First-principles data

Calculations on a surface Zr atom (bonded to 6 O, and to F of the adsorbate; 1.1 Å below the adsorbate-free surface's top heavy atom) beside intact adsorbed CHF3 on pristine (-111) facet of m-ZrO2 (surface coverage 0.75 nm⁻²) with HSE06 ΔSCF on r²SCAN+rVV10 geometries (remark: its lab check passed, but had no case like this; its calibration, in a metal, may not carry over; less sure for a transition metal in a compound) yield a Zr 3d5/2 BE (vs. E_vac of the adsorbate-free surface, one-point calibration to experiment) of 186.99 eV.